Computed values

## amorphous HfO2 with 6.7 OH per nm², reaction C5H9O2* + H2O → tBuCOOH + OH* at a full inhibitor layer of pivalic acid (bound by tBuCOOH + OH* → C5H9O2* + H2O; 3.3 per nm²), 1.19 nm² cell, gas at 10 Pa
transition-state theory on rev-vdW-DF2//r2SCAN+rVV10 results
remark: r2SCAN+rVV10 missed its lab check on layers' densities and losses; one patch of a glass that a learned potential made
Arrhenius activation energy of the gaseous product's desorption step, 250 °C: 0.77 eV
log10(k_des/s⁻¹) of the gaseous product at 250 °C: 11.4

## methylated a-SiO2 (SiOCH model) with 2.8 Si-CH3 and 1.4 OH per nm², reaction [C7H18NO2Si]* + Ru(tmm)(CO)3 → [C7H18NO2Si]Ru(tmm)(CO)2* + CO (Ru(tmm)(CO)3 = tricarbonyl(trimethylenemethane)ruthenium) at a full inhibitor layer of (3-aminopropyl)triethoxysilane (bound by APTES + H* → SiC7H18NO2* + C2H6O; 0.7 per nm²), surface cell area 1.45 nm², p = 10 Pa
transition-state theory on ωB97M-V//r2SCAN+rVV10 results
remark: not checked against measurements; one patch of a glass that a learned potential made; the slab may have a lower form; with estimated vibrations
Arrhenius activation energy of the gaseous product's desorption step, 250 °C: 0.17 eV
log10(k_des/s⁻¹) of the gaseous product at 250 °C: 12.4